DFT results

Q: What does HSE06 hybrid DFT give for Sr6Te3SeS2 (C2/m)?
A: The calculated least direct gap is 3.04 eV, the calculated band gap with spin-orbit coupling is 2.18 eV and the calculated least direct gap with spin-orbit coupling is 2.94 eV.

Q: What does r2SCAN+rVV10 give for Ra3PoSe2 (P-3m1)?
A: The calculated least direct gap is 2.18 eV and the calculated band gap with spin-orbit coupling is 1.34 eV.

Q: What does HSE06 hybrid DFT give for Ra2B2O5 (P-1)?
A: The calculated least direct gap is 5.33 eV, the calculated band gap with spin-orbit coupling is 5.06 eV and the calculated least direct gap with spin-orbit coupling is 5.31 eV.

Task: estimate the GW (G0W0@r2SCAN) result for Hf2O(PO4)2 (hafnium oxide phosphate) (Cmce).
Answer: calculated least direct gap 8.08 eV, quasiparticle weight at valence top 0.79, quasiparticle weight at conduction bottom 0.83, calculated band gap with spin-orbit coupling 7.84 eV and calculated least direct gap with spin-orbit coupling 8.04 eV

Task: estimate the r2SCAN+U result for Er2Cu(SO4)2(TeO3)2 (P-1) (remark: 4f levels left out).
Answer: calculated least direct gap 2.71 eV and calculated band gap with spin-orbit coupling 2.68 eV

Q: What does HSE06 hybrid DFT give for TlAuH2F8 (P-1)?
A: The calculated least direct gap is 2.39 eV, the calculated band gap with spin-orbit coupling is 2.03 eV and the calculated least direct gap with spin-orbit coupling is 2.29 eV.

Q: What does HSE06 hybrid DFT give for Ca2PuI6 (C2/m)?
A: The calculated least direct gap is 1.05 eV.

Q: What does HSE06 hybrid DFT give for RbGe (I41/acd)?
A: The calculated least direct gap is 1.76 eV and the calculated band gap with spin-orbit coupling is 1.48 eV.

Q: What does HSE06 hybrid DFT give for Li3GaAs2 (Ibam)?
A: The calculated least direct gap is 0.98 eV and the calculated band gap with spin-orbit coupling is 0.52 eV.

Q: What does HSE06 hybrid DFT give for Rb4AgBr3 (Cmmm)?
A: The calculated least direct gap is 2.53 eV and the calculated band gap with spin-orbit coupling is 2.52 eV.

Task: estimate the HSE06 hybrid DFT result for K2Np(BO3)2 (R-3m).
Answer: calculated least direct gap 3.73 eV

Q: What does HSE06 hybrid DFT give for Sr2GaCmO5 (Fmmm)?
A: The calculated least direct gap is 4.65 eV and the calculated band gap with spin-orbit coupling is 4.30 eV.

Q: What does HSE06 hybrid DFT give for Sr2La2O5 (Cmce)?
A: The calculated least direct gap is 4.95 eV and the calculated band gap with spin-orbit coupling is 4.92 eV.

Task: estimate the HSE06 hybrid DFT result for Cs2MnBr5 (P4/mmm).
Answer: calculated least direct gap 1.49 eV

Q: What does r2SCAN+rVV10 give for RbGdSiSe4 (P21)?
A: The calculated least direct gap is 2.47 eV.

Task: estimate the r2SCAN+U+rVV10 result for KMoH2Br8 (P-1).
Answer: calculated least direct gap 0.28 eV

Q: What does HSE06 hybrid DFT give for Cs2MgZn2Se4 (C2/m)?
A: The calculated least direct gap is 3.21 eV, the calculated band gap with spin-orbit coupling is 3.08 eV and the calculated least direct gap with spin-orbit coupling is 3.08 eV.

Q: What does HSE06 hybrid DFT give for Na3Y3NpSe8 (R-3m)?
A: The calculated least direct gap is 2.48 eV.

Q: What does HSE06 hybrid DFT give for KNa4I5 (Immm)?
A: The calculated least direct gap is 4.70 eV, the calculated band gap with spin-orbit coupling is 4.35 eV and the calculated least direct gap with spin-orbit coupling is 4.35 eV.

Q: What does r2SCAN+rVV10 give for C16H38Cl2CuN6O8 (P-1)?
A: The calculated least direct gap is 2.55 eV.

Q: What does GW (G0W0@r2SCAN) give for inverse spinel zinc orthostannate (Imma)?
A: The calculated least direct gap is 3.26 eV, the quasiparticle weight at valence top is 0.77, the quasiparticle weight at conduction bottom is 0.83, the calculated band gap with spin-orbit coupling is 3.23 eV and the calculated least direct gap with spin-orbit coupling is 3.26 eV.

Q: What does r2SCAN meta-GGA give for RbTiNbO5 (Pnma)?
A: The calculated least direct gap is 3.48 eV.

Task: estimate the HSE06 hybrid DFT result for Mg2Ru7O18 (P-1).
Answer: calculated least direct gap 1.01 eV

Task: estimate the HSE06 hybrid DFT result for K2Ni(C4O2S2)2·2H2O (P21/c).
Answer: calculated least direct gap 2.65 eV and calculated band gap with spin-orbit coupling 2.63 eV

Task: estimate the HSE06 hybrid DFT result for LiInGe2O6 (C2/c).
Answer: calculated least direct gap 4.65 eV and calculated band gap with spin-orbit coupling 4.43 eV

Q: What does HSE06 hybrid DFT give for SrPdPuO6 (P-31c)?
A: The calculated least direct gap is 2.62 eV.

Task: estimate the HSE06 hybrid DFT result for Li3Y2PuTe6 (C2/m).
Answer: calculated least direct gap 1.80 eV

Task: estimate the HSE06 hybrid DFT result for CsRbV2Cl8 (R-3).
Answer: calculated least direct gap 3.61 eV

Q: What does HSE06 hybrid DFT give for K4CuV5O15Cl (P4)?
A: The calculated least direct gap is 2.32 eV.

Task: estimate the HSE06 hybrid DFT result for MgHf(SO4)3 (R3c).
Answer: calculated least direct gap 6.73 eV, calculated band gap with spin-orbit coupling 6.67 eV and calculated least direct gap with spin-orbit coupling 6.67 eV

Task: estimate the r2SCAN meta-GGA result for Na2NbSe3 (P-1).
Answer: calculated least direct gap 0.68 eV

Task: estimate the HSE06 hybrid DFT result for Cs3Ce2ScS6 (C2/m).
Answer: calculated least direct gap 2.70 eV